Computed values

Within r2SCAN + spin-orbit coupling, monoclinic C7H12O2 [P21] is found to have a valence spin splitting of 0.00 meV and a conduction spin splitting of 1 meV.